{"compound": "regular Al atom (as a self-trapping site) near the interface of amorphous Al2O3 on amorphous InGaZn4O7", "system": "3.7 Å into the amorphous Al2O3 from interface 2, at a site bonded to 4 O", "method": "HSE06", "remark": "one site in one model; shallow levels aren't counted", "stable charge across the gap of amorphous InGaZn4O7 [e]": 0.00}
{"compound": "C replacing O near the interface of an amorphous HfO2 layer on amorphous InGaZn4O7", "system": "6.2 Å into the amorphous InGaZn4O7 from interface 1", "method": "HSE06", "remark": "one site in one model; shallow levels aren't counted; includes a wider rearrangement of the stack", "stable charge across the gap of amorphous InGaZn4O7 [e]": 6}